Simulation summary

- PbFCl-type ClGdO: DD-RSH-CAM magnetization M 2.3 Bohr magnetons per atom
- Br4GeK2 (C2/m), in the K2SnBr4 lattice: rev-vdW-DF2 (remark: doubtful: it relaxed to a cell whose proportions differ from the given one's by over 8%) calculated bandgap 2.3 eV
- ordered In0.25Ga0.75As (R3m): DFT-r2SCAN lowest optical-branch frequency at the BZ center (negative for an imaginary mode) 42.67 cm-1
- BaCdGe2Mg (F222): DFT-HSE06 calculated bandgap 0.0 eV